## C (space group Fd-3m), Al on C's site next to a vacancy of C, net spin 2 μB at charge -1 and 1 μB at charge -2
HISS results
configuration coordinate displacement ΔQ for the -1/-2 transition: 0.64 amu^½ Å
largest shift in atomic position between the relaxed -1 and -2 charge states: 0.10 Å

## argutite (GeO2), Sc_{Ge} defect, net spin 1 μB at charge 0 and 0 μB at charge -1
DFT-HSE06 results
configuration coordinate displacement ΔQ for the 0/-1 transition: 2.07 amu^½ Å
largest shift in atomic position between the relaxed 0 and -1 charge states: 0.15 Å

## Al-site Zn near the a-Al2O3/a-In3GaZn2O8 interface, 1.2 Å into the amorphous Al2O3 from interface 2, at a site bonded to 4 O
DFT-HSE06 results
remark: one site in one model; a metastable level; involves a charge at which the stack's own anions bond to each other; this method missed its lab check; includes rebonding
configuration coordinate displacement ΔQ for the +1/0 transition: 7.0 amu^½ Å

## Hf-site In near the a-HfO2/a-InGaZn4O7 interface, 0.6 Å into the amorphous HfO2 from interface 2, at a site bonded to 7 O
DFT-HSE06 results
remark: one site in one model; a metastable level; involves a charge at which the stack's own anions bond to each other; not converged with the cell's size; this method missed its lab check; includes rebonding
configuration coordinate displacement ΔQ for the +1/0 transition: 8.7 amu^½ Å

## rutile SnO2 (space group P42/mnm, No. 136), Al_{Sn} defect, net spin 1 μB at charge 0 and 0 μB at charge -1
DFT-HSE06 results
configuration coordinate displacement ΔQ for the 0/-1 transition: 2.72 amu^½ Å
largest shift in atomic position between the relaxed 0 and -1 charge states: 0.19 Å

## wurtzite AlN, N_{i} defect, net spin 1 μB at charge +2 and 2 μB at charge +1
DFT-HSE06 results
configuration coordinate displacement ΔQ for the +2/+1 transition: 2.41 amu^½ Å
largest shift in atomic position between the relaxed +2 and +1 charge states: 0.33 Å

## diamond cubic Si, nearest-neighbor Ge_{Si}–Se_{Si} pair, net spin 0 μB at charge +2 and 1 μB at charge +1
DFT-r2SCAN results
configuration coordinate displacement ΔQ for the +2/+1 transition: 0.46 amu^½ Å
largest shift in atomic position between the relaxed +2 and +1 charge states: 0.03 Å

## α-Al2O3 (space group R-3c), Zn on Al's site next to interstitial H, net spin 0 μB at charge 0 and 1 μB at charge -1, in a metastable form at charge -1
DFT-HSE06 results
remark: one charge is never the lowest (negative U)
configuration coordinate displacement ΔQ for the 0/-1 transition: 2.71 amu^½ Å
largest shift in atomic position between the relaxed 0 and -1 charge states: 1.07 Å

## monoclinic ZrO2, Au_{Zr} defect, net spin 1 μB at charge -2 and 0 μB at charge -3, in a metastable form at charge -3
DFT-HSE06 results
configuration coordinate displacement ΔQ for the -2/-3 transition: 4.75 amu^½ Å
largest shift in atomic position between the relaxed -2 and -3 charge states: 0.38 Å

## interstitial Na atom in the vicinity of the SiO2/Si3N4 interface, 4.4 Å into the amorphous Si3N4 from interface 2, bonded to 4 N at charge +1, bonded to 4 N at charge -1
DFT-HSE06 results
remark: one site in one model; this method missed its lab check; includes rebonding
configuration coordinate displacement ΔQ for the +1/-1 transition: 7.5 amu^½ Å

## cubic Sc2O3, V_{Sc} defect, on the Sc site with 6 O neighbours at a mean 2.12 Å, net spin 0 μB at charge +1 and 1 μB at charge 0
HISS results
remark: the spin is unsure; may be a broken-symmetry spin state
configuration coordinate displacement ΔQ for the +1/0 transition: 2.12 amu^½ Å
largest shift in atomic position between the relaxed +1 and 0 charge states: 0.18 Å

## cubic Y2O3, Al_{Y} defect, on the Y site with 6 O neighbours at a mean 2.28 Å, net spin 2 μB at charge +2 and 1 μB at charge +1
DFT-HSE06 results
configuration coordinate displacement ΔQ for the +2/+1 transition: 2.60 amu^½ Å
largest shift in atomic position between the relaxed +2 and +1 charge states: 0.15 Å

## anatase TiO2 (space group I41/amd, No. 141), N_{O} defect, net spin 1 μB at charge +2 and 0 μB at charge +1, in a metastable form at charge +1
DFT-r2SCAN results
remark: one charge is never the lowest (negative U); it has rearranged away from the named sites
configuration coordinate displacement ΔQ for the +2/+1 transition: 4.34 amu^½ Å
largest shift in atomic position between the relaxed +2 and +1 charge states: 0.64 Å

## interstitial hydrogen near the Al2O3/Si(001) heterointerface, 0.8 Å into the amorphous Al2O3 from interface 2, the lower (001) face of Si against Al2O3, bonded to 1 O at charge +1, bonded to 1 Si at charge -1
DFT-HSE06 results
remark: one site in one model; one charge is only metastable; the defect moves or rebonds away from this site; its depth differs with its charge; this method missed its lab check; includes rebonding
configuration coordinate displacement ΔQ for the 0/-1 transition: 11.3 amu^½ Å

## hexagonal GaN, nearest-neighbor P_{N}–V_{N} pair, net spin 1 μB at charge 0 and 0 μB at charge -1
DD-r²SCAN results
configuration coordinate displacement ΔQ for the 0/-1 transition: 2.65 amu^½ Å
largest shift in atomic position between the relaxed 0 and -1 charge states: 0.17 Å

## zinc-blende CdTe (space group F-43m), Cu on Cd's site, net spin 1 μB at charge 0 and 0 μB at charge -1
DFT-r2SCAN results
configuration coordinate displacement ΔQ for the 0/-1 transition: 2.30 amu^½ Å
largest shift in atomic position between the relaxed 0 and -1 charge states: 0.06 Å

## interstitial O near the interfaces of HfO2 on an interfacial SiO2 layer on Si(110), 2.3 Å into the amorphous HfO2 from interface 3, the second interface of SiO2 with HfO2, bonded to 3 Hf + 1 O at charge 0, bonded to 2 Hf at charge -2
DFT-HSE06 results
remark: one site in one model; one charge is only metastable; not converged with the cell's size; this method missed its lab check; includes rebonding
configuration coordinate displacement ΔQ for the 0/-2 transition: 16.4 amu^½ Å

## 4H-SiC, nearest-neighbor Al_{Si}–V_{Si} pair, on the hexagonal site of Si and the quasi-cubic site of Si, net spin 2 μB at charge -1 and 3 μB at charge -2
DFT-HSE06 results
remark: the same atoms are lower as another defect; the spin is unsure; may be a broken-symmetry spin state; the pair isn't bound at some charges
configuration coordinate displacement ΔQ for the -1/-2 transition: 0.64 amu^½ Å
largest shift in atomic position between the relaxed -1 and -2 charge states: 0.06 Å

## an O vacancy near the interface of amorphous HfO2 on monolayer MoS2, 5.2 Å into the amorphous HfO2 from interface 1, at a site bonded to 4 Hf
HSE06+D3(BJ) results
remark: one site in one model; one charge is only metastable; a nearby site is lower; a lower state of another sort isn't counted; not converged with the cell's size; a lower structure may be missing; this method missed its lab check; includes rebonding
configuration coordinate displacement ΔQ for the +2/+1 transition: 17.8 amu^½ Å

## hexagonal La2O3 (space group P-3m1), N on O's site, net spin 0 μB at charge +1 and 1 μB at charge 0, in a metastable form at charge +1
DFT-HSE06 results
remark: one charge is never the lowest (negative U); a lower electronic state was found
configuration coordinate displacement ΔQ for the +1/0 transition: 2.80 amu^½ Å
largest shift in atomic position between the relaxed +1 and 0 charge states: 0.12 Å

## Hf1 O2 (space group Pca21, No. 29), W_{Hf} defect, net spin 1 μB at charge -3 and 0 μB at charge -4
DFT-HSE06 results
configuration coordinate displacement ΔQ for the -3/-4 transition: 7.76 amu^½ Å
largest shift in atomic position between the relaxed -3 and -4 charge states: 0.48 Å

## Ca1 F2 (space group Fm-3m, No. 225), Y_{Ca} defect, net spin 0 μB at charge +1 and 1 μB at charge 0
DFT-r2SCAN results
remark: one charge is never the lowest (negative U)
configuration coordinate displacement ΔQ for the +1/0 transition: 2.49 amu^½ Å
largest shift in atomic position between the relaxed +1 and 0 charge states: 0.17 Å

## MgO (space group Fm-3m), Zr on Mg's site, net spin 1 μB at charge +1 and 2 μB at charge 0
DD-r²SCAN results
configuration coordinate displacement ΔQ for the +1/0 transition: 1.12 amu^½ Å
largest shift in atomic position between the relaxed +1 and 0 charge states: 0.11 Å

## cubic In2O3, nearest-neighbor N_{O}–V_{In} pair, on the In site with 6 O neighbours at a mean 2.19 Å, net spin 1 μB at charge +3 and 0 μB at charge +2
DD-r²SCAN results
remark: it has rearranged away from the named sites; one charge is never the lowest (negative U); the same atoms are lower as another defect
configuration coordinate displacement ΔQ for the +3/+2 transition: 3.04 amu^½ Å
largest shift in atomic position between the relaxed +3 and +2 charge states: 0.17 Å